DFT results

transition-state theory on HSE06-D3(BJ)//r²SCAN+rVV10 run on α-cristobalite SiO2(101) with 4.9 single silanols per nm², reaction Al-O-H* + Zr(NMe2)4 → Al-O-Zr(NMe2)3* + HNMe2 (next cycle's ligand exchange; following O-H* + AlMe3 → O-AlMe2* + CH4 and then O-AlMe2* + H2O → O-AlMe(OH)* + CH4 and then O-AlMe(OH)* + H2O → O-Al(OH)2* + CH4; the grafted Al is bonded to one O and one OH of the surface), 1.63 nm² cell (remark: r2SCAN+rVV10 missed its lab check on barriers; a lower path may exist; other bonds change too; the products lie above the transition state; the starting surface has a lower form) finished: lg(k/s⁻¹) for passage over the barrier from the adsorbed state at 100 °C = 6.5, lg(k/s⁻¹) for passage over the barrier from the adsorbed state at 200 °C = 7.9, lg(k/s⁻¹) for passage over the barrier from the adsorbed state at 300 °C = 8.9, lg(k/s⁻¹) for passage over the barrier from the adsorbed state at 400 °C = 9.5